Computed values

Formula & Symmetry & System & Functional & Theoretical band gap [eV] & experiment \\
\hline
PbCdSe$_{2}$ & P4/mmm & on the lattice of PbHgSe2 & optB88-vdW & 0.0 & - \\
Mg$_{2}$CdZnTe$_{4}$ & Cm & - & evGW@r2SCAN & 3.0 & - \\
eta2-AlCu & C2/m & +2.25% biaxial strain in the (001) plane & PBEsol & 0.0 & unstrained AlCu (C2/m): band gap = 0 eV (metallic, no gap) \\
Ni$_{2}$AuCuIn$_{8}$ & P422 & +2.25% shear strain between [001] and [110] & r2SCAN+SOC & 0.0 & - \\
Mg2Hg4SSe5 & P3m1 & - & HSE06 & 0.5 & - \\
SnMoTe$_{4}$ & - & nanosheet & optB88-vdW & 0.0 & - \\
CdGd$_{3}$O & R-3m & -2% uniaxial strain along [0001] & HISS & 0.0 & - \\
Pb$_{2}$Bi$_{2}$Te$_{5}$ & P-3m1 & - & LDA & 0.0 & - \\